Simulation summary

Within optB88-vdW, TiMo2TaSe8 [Pmm2] is found to have a density of states within about 0.4 eV of the Fermi level of 0.597 states/eV per atom.
As substituting for Sb in Ti2SbS [R3m] (1 in 16) was studied in hybrid DFT (HSE06), where its density of states within about 0.4 eV of the Fermi level equals 0.502 states/eV per atom.
VCo3Ni3 [P63/m, hexagonal] was studied in r²SCAN+rVV10 (remark: doubtful), where its density of states within about 0.4 eV of the Fermi level equals 0.740 states/eV per atom, its spin polarisation near the Fermi level equals -27.92 % and its largest spin moment on one atom equals 1.873 μB.
BaAuCu [P-6m2, hexagonal] was studied in DFT (LDA) (remark: doubtful), where its density of states within about 0.4 eV of the Fermi level equals 0.399 states/eV per atom.